Calculated properties

Formula & Space group & Case & Theory & Result \\
\hline
K2NiF4 & I4/mmm & +4.5% shear strain between [100] and [001] & PBE+U & net magnetic moment μ 0.00 μB per atom \\
Pb2HfTiO6 & Fm-3m & - & DFT (PBEsol) & mean atomic volume 13.0 Å3/atom \\